First-principles data

## Al-for-Hf substitution in the TiN(001)/a-HfO2/TiN(001) stack (excess O: 5.2 nm⁻²), in amorphous HfO2, 9.4 Å from the outermost electrode layer at interface 2, site with 7 O nearest neighbours, areal density 8.6×10¹³ cm⁻²
LAK results
remark: one site in one model; includes a wider rearrangement of the stack; not checked against measurements
defect formation energy with E_F at the electrode's Fermi level, referenced to bulk fcc Al and hcp Hf: 2.74 eV

## O on N's site in a stack of amorphous ZrO2 between TiN(001) electrodes with 5.2 more O per nm², 4.3 angstrom beneath interface no. 1 within the electrode, bonding partners 6 Ti, 8.6×10¹³ per square centimetre
r2SCAN results
remark: one site in one model; not checked against measurements
E^f at E_F of the metal electrode, vs. O2 and N2 molecules: -1.55 eV